Simulation summary

orthorhombic Fe-Co-Ni compound Fe2CoNi [No. 44], (100) facet, 7.4 Å film
functional: PET-OMat-S (machine-learned potential)
surface energy: 2.32 J/m²

rock-salt CsCl [No. 225], (001) facet, 3.4 Å film
functional: GGA-PBEsol
surface energy: 0.11 J/m²

tetragonal titanium tantalum niobium carbide TiTaNb2C4 [No. 99], (110) facet, 8.8 Å film
functional: r²SCAN
surface energy: 1.55 J/m²

wurtzite AlN [No. 186], (10-10) facet, 16.1 Å film
functional: PBE+D3(BJ)
remark: doubtful: it includes the strain energy of another functional's geometry
surface energy: 2.67 J/m²

WMo [Pmm2], (010) surface, 20.0 Å film
functional: GGA-PBEsol
surface energy: 3.33 J/m²

trigonal CrHf2CN2 [No. 156], (11-20) facet, 4.8 Å film
functional: PET-OMat-S (machine-learned potential)
surface energy: 2.63 J/m²

monoclinic ordered In0.8Ga0.2As0.4Sb0.6 [No. 8], (010) facet, 6.7 Å film
functional: SevenNet-0+D3(BJ) (machine-learned potential)
surface energy: 0.54 J/m²

AuCdSb [F-43m], (110) surface, 9.4 Å film
functional: LDA
surface energy: 0.83 J/m²

Nb2RhGa [Pmmm], (110) surface, 11.6 Å film
functional: WC
remark: doubtful: it includes the strain energy of another functional's geometry
surface energy: 1.98 J/m²

cubic lithium zinc germanide Li2ZnGe [No. 216], (110) facet, 4.3 Å film
functional: PET-MAD-S 1.6 (machine-learned potential)
surface energy: 0.66 J/m²

hexagonal Hf-Li-Ga compound HfLiGa [No. 187], (11-20) facet, 4.4 Å film
functional: GGA-PBE
surface energy: 1.16 J/m²

monoclinic ZnSiO3 [No. 12], (001) facet, 22.1 Å film
functional: WC
remark: doubtful: it includes the strain energy of another functional's geometry
surface energy: 0.87 J/m²